formula; symmetry; method; distance to the next valence band [eV]
Sr₂GaGeP; P2₁/m; r²SCAN+rVV10; 0.58
Ba2GeO4; Pnma; r2SCAN; 0.00
Ag₂SnSiTe₄; Fmm2; r²SCAN+rVV10; 0.19
C₁₅H₁₅NO₂; P-1; r²SCAN+rVV10; 0.10
K₄Tm₃ScSe₈; R-3m; r²SCAN+rVV10; 0.00
CsTlTiBr6; P312; r²SCAN+rVV10; 0.36
Ba(BrO₃)₂ (barium bromate); C2/c; r2SCAN; 0.01
RbZnCl₃; Cmc2₁; r²SCAN+rVV10; 0.00
La₂ZrS₅; Pnma; r2SCAN; 0.27
K₂PbZrS₄; P2/m; r²SCAN+rVV10; 0.94
NaCeAgS₃; P2₁/m; r2SCAN; 0.01
Si19Te8; R3c; r2SCAN; 0.00